a free-standing (001) film of 12 cation layers cut from monoclinic (P21/c) HfO2, bare / r2SCAN+rVV10 (remark: not checked against measurements) / average Bader charge per cation in cation layer 1 from each surface, both sides averaged: 2.59 e / average Bader charge per cation in cation layer 2 from each surface, both sides averaged: 2.65 e / average Bader charge per cation in cation layer 3 from each surface, both sides averaged: 2.65 e / average Bader charge per cation in cation layer 4 from each surface, both sides averaged: 2.65 e / average Bader charge per cation in cation layer 5 from each surface, both sides averaged: 2.65 e / average Bader charge per cation in cation layer 6 from each surface, both sides averaged: 2.65 e
freestanding Hf0.5Zr0.5O2 membrane with (111) faces and 5 cation layers, derived from the polar oIII polymorph (Pca2_1), alternating hafnium and zirconium planes, polar direction c, 1 by 2 cell of area 91 Å² in which the positive face gains 3 F⁻ and the negative face has 3 O replaced by F / r2SCAN+rVV10 (remark: not checked against measurements) / average net cation charge from Bader analysis in cation layer 1, counted from the face with positive bound charge: 2.66 e / average net cation charge from Bader analysis in cation layer 2, counted from the face with positive bound charge: 2.67 e / average net cation charge from Bader analysis in cation layer 3, counted from the face with positive bound charge: 2.67 e / average net cation charge from Bader analysis in cation layer 4, counted from the face with positive bound charge: 2.67 e / average net cation charge from Bader analysis in cation layer 5, counted from the face with positive bound charge: 2.66 e